Benchmark for sillenite Bi12SiO20

Lattice constant a. In the lab it is 10.104 Å (sillenite, single crystal). Calculations give 10.1 Å with r2SCAN0, 10.07 Å with GGA-PBEsol, 10.34 Å with BEEF-vdW, 10.16 Å with HSE06 hybrid DFT, 10.08 Å with r2SCAN+D3, 10.28 Å with GGA-PBE, 10.03 Å with HSEsol, 9.947 Å with DFT-LDA, 10.12 Å with vdW-DF3-opt2, 9.992 Å with HSE06+D3, 10.08 Å with MS2, 10.16 Å with PBE0, 10.1 Å with revTPSS and 10.15 Å with r2SCAN meta-GGA.

Shear modulus. In the lab it is 33 GPa. Calculations give 36 GPa with r2SCAN+rVV10, 38.3 GPa with HSE06+D3, 33.2 GPa with rev-vdW-DF2, 31 GPa with r2SCAN meta-GGA, 25.2 GPa with GGA-PBE, 33.4 GPa with MS2, 25 GPa with HSE06 hybrid DFT, 14.3 GPa with revPBE, 32.3 GPa with rVV10, 33.4 GPa with GGA-PBEsol, 29.6 GPa with r2SCAN0, 38 GPa with DFT-LDA, 26 GPa with PBE0 and 34.9 GPa with revPBE+D3.

Young's modulus. Measurements give 84 GPa. Calculations give 97.3 GPa with HSE06+D3, 65 GPa with GGA-PBE, 85.2 GPa with revTPSS, 87.2 GPa with optB86b-vdW, 66.5 GPa with BEEF-vdW, 65.4 GPa with HSE06 hybrid DFT, 83.5 GPa with optB88-vdW, 65.2 GPa with vdW-DF2, 92 GPa with r2SCAN+rVV10, 90.2 GPa with vdW-DF-cx, 85.1 GPa with GGA-PBEsol, 80 GPa with r2SCAN meta-GGA, 96.8 GPa with DFT-LDA and 68.1 GPa with PBE0.

Electron mass. In the lab it is 14 m_e (photocarrier kinetic response). Calculations give 0.84 m_e with r2SCAN meta-GGA and 0.94 m_e with HSE06 with spin-orbit coupling where it matters, over all directions.

C11. Measurements give 129 GPa (sillenite). Calculations give 137 GPa with r2SCAN0, 129 GPa with r2SCAN meta-GGA, 125 GPa with optB88-vdW, 120 GPa with LAK, 138 GPa with r2SCAN+D4, 127 GPa with revTPSS, 134 GPa with vdW-DF-cx, 121 GPa with PBE0, 145 GPa with DFT-LDA, 129 GPa with optB86b-vdW, 118 GPa with HSE06 hybrid DFT, 127 GPa with GGA-PBEsol, 104 GPa with GGA-PBE and 125 GPa with rev-vdW-DF2.

Poisson's ratio. In the lab it is 0.28. Calculations give 0.281 with r2SCAN+rVV10, 0.284 with vdW-DF2, 0.332 with BLYP, 0.271 with optB86b-vdW, 0.288 with r2SCAN meta-GGA, 0.31 with HSE06 hybrid DFT, 0.274 with GGA-PBEsol, 0.271 with rev-vdW-DF2, 0.288 with GGA-PBE, 0.27 with revTPSS, 0.276 with DFT-LDA, 0.284 with HSEsol, 0.307 with PBE0 and 0.339 with revPBE.